{"formula": "amorphous InGaZnO4", "case": "Zn atom (bonded to 5 O; 3.39 Å from the defect) at interstitial H (charge -1; as H on metal; nearest metals In at 1.9 Å, Ga at 2.0 Å, Zn at 2.6 Å, Ga at 3.1 Å and Zn at 3.4 Å)", "xc": "LAK on r2SCAN geometries", "remark": "such values missed their lab check; a learned potential made the glass; usually not the lowest form at this charge", "electric quadrupole interaction constant C_Q(⁶⁷Zn) [MHz]": 20.5}